Simulation summary

PW6B95-D3(BJ)//ωB97X-D3(BJ) predicts that the reactant complex (RC) for MoCl5 + SiH(NH2)3 → MoHCl4 + SiCl(NH2)3 in the gas phase (doublet; second reactant: a molecular model of a hydride on nitride; surface modeled: silicon nitride) (remark: not checked against measurements) has a H − H(separated reactants) at 298 K of -105.6 kJ mol⁻¹.
B2GP-PLYP-D3(BJ)//ωB97X-D3(BJ) predicts that gaseous FeCp(CO)2 (name: dicarbonyl(cyclopentadienyl)iron) (remark: not checked against measurements; spin-contaminated) has an ionization energy without geometry relaxation of 7.76 eV.
harmonic transition-state theory on rev-vdW-DF2 gives the dissociation of Ni(CH3N(CH3)CH2CHN(CH3)CH3)* into Ni* and CH3N(CH3)CH2CHN(CH3)CH3* on Si-terminated NiSi2(111) (remark: this method missed its lab check on barriers; an earlier saddle may be higher) a log10(k1/s⁻¹), forward step, T = 200 °C of 4.2, a log10(k1/s⁻¹), forward step, T = 300 °C of 5.8, a log10(k1/s⁻¹), forward step, T = 400 °C of 7.0 and a lg(k_rev/s⁻¹) at 300 °C, site-normalised, unit coverages of 7.0.
PBEsol ΔSCF on r2SCAN+rVV10 geometries predicts that a C atom (in CH3O; bonded to 3 H and O) of reacted SiPh(OMe)3 (split into C8H11O2Si (on O) and CH3O (on Si)) on dehydrated amorphous SiO2 with strained, exposed Si sites and 1.4 free OH/nm² (areal coverage of 0.69 per square nanometer) (remark: not checked against measurements; one small patch, and a learned potential made the glass; the surface is metastable, as it has a lower form; other products may be lower) has a core-level C 1s binding-energy shift (relative to C bonded to 3 H and O in gaseous SiPh(OMe)3) of -0.55 eV.